[CCSD(T) embedded in RPA+] ordered zinc-blende In0.5Ga0.5As, oxygen hopping between interstitial positions, charge state 0 (remark: The program warned of gap_may_close; The region's orbitals weren't clearly set apart from the rest in both structures, so the two regions may not be alike): migration barrier (within the (0 0 1) plane) = 1.54 eV